DFT results

Q: What does r2SCAN give for the (11-20) surface of InGaPAs (space group P3m1) (8.1 Å film)?
A: The ionization potential is 5.50 eV.

Task: estimate the LDA result for a (11-20) slab of rhombohedral ordered Ga0.25Al0.75Sb (space group R3m) (8.8 Å film).
Answer: ionization potential 4.85 eV

Q: What does HSE06 give for a (010) slab of orthorhombic TiO2 (space group Pnma) (7.5 Å film)?
A: The ionization potential is 8.78 eV.
Experiment gives TiO2 (anatase, I41/amd) an ionisation energy of 7.3 eV (valence band maximum relative to vacuum).

Q: What does PBE give for a (010) slab of orthorhombic ZnSb (space group Pbca) (11.7 Å film)?
A: The ionization potential is 4.40 eV.

Task: estimate the B3LYP result for the (100) surface of orthorhombic LaScO3 (space group Pnma) (5.8 Å film).
Answer: ionization potential 6.38 eV

Task: estimate the PBEsol result for a freestanding sheet of GaAl3In2Se4S2 (remark: doubtful).
Answer: ionization potential 5.94 eV

Task: estimate the LAK result for a (11-20) slab of hexagonal ZnMgNF (space group P-6m2) (7.0 Å film).
Answer: ionization potential 4.73 eV

Q: What does PBEsol give for the (010) surface of LiC (space group Immm) (7.2 Å film)?
A: The ionization potential is 6.16 eV.